DFT results

cubic NiMnSb(111)/rhombohedral Bi2Se3(0001) Schottky contact by r2SCAN+rVV10 with HSE06 band edges (remark: this method failed a lab check: a barrier's change between two metals on one substrate) → p-type SBH 0.783 eV
4H-SiC covered by a-Al2Ti2O7 by r2SCAN with hybrid band edges (remark: a learned potential made the glass) → VBO (4H-SiC relative to Al2Ti2O7) 2.45 eV
TiSi2(021) (Cmcm)/rhombohedral Bi2GeTe4(0001) Schottky contact by r2SCAN+rVV10 with HSE06 band edges (remark: this method failed a lab check: a barrier's change between two metals on one substrate) → p-type SBH 0.640 eV
fcc Au(111)/cubic PoO2(111) Schottky contact by r2SCAN+rVV10 with HSE06 band edges (remark: this method failed a lab check: a barrier's change between two metals on one substrate) → p-type SBH 1.89 eV
Ta3Lu electrode on a-Al2O3 by r2SCAN with HSE06 band edges (remark: a learned potential made the glass; doubtful) → p-type SBH 4.89 eV
Zr3Mo electrode on a-SiO2 by r2SCAN with HSE06 band edges (remark: a learned potential made the glass; doubtful) → p-type SBH 5.50 eV
4H-SiC covered by a-Zr0.6La0.4O1.8 by r2SCAN with hybrid band edges (remark: a learned potential made the glass) → VBO (4H-SiC relative to Zr0.6La0.4O1.8) 2.17 eV
Sr3Ta on amorphous SiO2 by r2SCAN with HSE06 band edges (remark: a learned potential made the glass; doubtful) → p-type SBH 6.51 eV